Computed values

PBE0-D3(BJ)//ωB97X-D3(BJ) gives the loss of O⁻ from WOCl₃ on gas-phase electron attachment to leave neutral WCl₃ (remark: not checked against measurements) a thermochemical threshold energy at 0 K of 5.47 eV.
r²SCAN-D4//ωB97X-D3(BJ) gives the gas-phase dissociative electron attachment e⁻ + BH2I → BH2 + I⁻ (remark: not checked against measurements) a thermochemical threshold energy at 0 K of 0.63 eV.
r²SCAN-D4//ωB97X-D3(BJ) gives the gas-phase ion-pair formation e⁻ + SiMe3Et → SiMe3⁺ + C2H5⁻ + e⁻ (remark: not checked against measurements) a thermochemical threshold energy at 0 K of 10.14 eV.
PBE0-D3(BJ)//ωB97X-D3(BJ) gives the gas-phase dissociative ionization e⁻ + SiF3(NHMe) → SiF2(NHMe) + F⁺ + 2 e⁻ (remark: not checked against measurements) a thermochemical threshold energy at 0 K of 24.17 eV.
r²SCAN-D4//ωB97X-D3(BJ) predicts that the gas-phase dissociative ionization e⁻ + MoO2Cl(NMe2) → MoO2(NMe2)⁺ + Cl + 2 e⁻ (remark: not checked against measurements) has a thermochemical threshold energy at 0 K of 12.33 eV.
r²SCAN-D4//ωB97X-D3(BJ) gives dissociative electron attachment to gas-phase WF₄(OH) forming OH⁻ and WF₄ (remark: not checked against measurements) a thermochemical threshold energy at 0 K of 2.51 eV.
ωB97M-V//ωB97X-D3(BJ) gives the gas-phase dissociative ionization e⁻ + SOBr → SO⁺ + Br + 2 e⁻ (remark: not checked against measurements) a thermochemical threshold energy at 0 K of 12.03 eV.
CCSD(T)//ωB97X-D3(BJ) predicts that the gas-phase dissociative ionization e⁻ + SiH3(OiPr) → SiH2(OiPr) + H⁺ + 2 e⁻ (remark: not checked against measurements) has a thermochemical threshold energy at 0 K of 17.53 eV.